Simulation summary

DFT-r2SCAN run on ScTe4 (space group P4/mcc) finished: volume = 32.4 Å³/atom
DFT-PBEsol run on CdMgSTe (space group #160) finished: volume = 28.4 Å³/atom
WC run on Ni3Sr2 (space group #164) finished: volume = 23.7 Å³/atom
DFT-r2SCAN run on In2Mg6N (space group #225) finished: volume = 19.2 Å³/atom